{"formula": "B2 ScRh(111) slab", "case": "outermost layer half a plane of Rh, subsurface Sc", "xc": "DFT-r2SCAN", "tensile surface stress averaged over directions [N/m]": 2.1}
{"formula": "TbCu4Al8(110) slab", "sg": "I4/mmm", "case": "outermost layer half a plane of TbCu2, subsurface 2 Al", "xc": "DFT-r2SCAN", "tensile surface stress averaged over directions [N/m]": 1.1}
{"formula": "SrPdGa3(001) slab", "sg": "Cmcm", "case": "outermost layer half a plane of Ga, subsurface SrPdGa", "xc": "DFT-r2SCAN", "tensile surface stress averaged over directions [N/m]": 0.6}
{"formula": "CaAgAu2Ga2(01-12) slab", "sg": "P-3m1", "case": "outermost layer Au, subsurface Ga", "xc": "DFT-r2SCAN", "tensile surface stress averaged over directions [N/m]": 1.5}
{"formula": "AgInTeS(010) slab", "sg": "Cc", "case": "outermost layer Ag, subsurface InTeS", "xc": "r2SCAN+rVV10", "tensile surface stress averaged over directions [N/m]": 0.4}
{"formula": "NiPd4Al(010) slab", "sg": "Cmmm", "case": "outermost layer 2 Pd, subsurface NiAl", "xc": "DFT-r2SCAN", "tensile surface stress averaged over directions [N/m]": 1.9}
{"formula": "NiAuBi2", "sg": "P-3m1", "case": "(10-11) surface, ending in half a plane of Ni over Bi", "xc": "DFT-r2SCAN", "tensile surface stress averaged over directions [N/m]": 0.2}
{"formula": "PrRuSn(100) slab", "sg": "Pnma", "case": "outermost layer Pr, subsurface Ru", "xc": "DFT-r2SCAN", "tensile surface stress averaged over directions [N/m]": 1.8}
{"formula": "FeSnF4(101) slab", "sg": "P-1", "case": "outermost layer half a plane of Fe, subsurface F", "xc": "r2SCAN+U", "tensile surface stress averaged over directions [N/m]": -0.5}
{"formula": "Zr2Rh", "sg": "I4/mcm", "case": "(211) surface, ending in Rh over Zr", "xc": "DFT-r2SCAN", "tensile surface stress averaged over directions [N/m]": 1.6}
{"formula": "MoSi(110) slab", "sg": "P4/nmm", "case": "outermost layer MoSi, subsurface MoSi", "xc": "DFT-r2SCAN", "tensile surface stress averaged over directions [N/m]": 3.2}
{"formula": "ThAl3(10-10) slab", "sg": "P63/mmc", "case": "outermost layer Th, subsurface Al", "xc": "DFT-r2SCAN", "tensile surface stress averaged over directions [N/m]": 0.1}
{"formula": "Co2TiGe", "sg": "Fm-3m", "case": "(110) surface, ending in Co2TiGe over Co2TiGe", "xc": "DFT-r2SCAN", "tensile surface stress averaged over directions [N/m]": 3.6}
{"formula": "Nb4AlC3(10-10) slab", "sg": "P63/mmc", "case": "outermost layer Nb2AlC2, subsurface Nb4C2", "xc": "DFT-r2SCAN", "tensile surface stress averaged over directions [N/m]": 1.1}
{"formula": "KYbS2(0001) slab", "sg": "R-3m", "case": "outermost layer half a plane of K, subsurface S", "xc": "DFT-r2SCAN", "tensile surface stress averaged over directions [N/m]": -0.1}
{"formula": "LaSi10", "sg": "P63/mmc", "case": "(0001) surface, ending in LaSi10 over LaSi10", "xc": "DFT-r2SCAN", "tensile surface stress averaged over directions [N/m]": 0.5}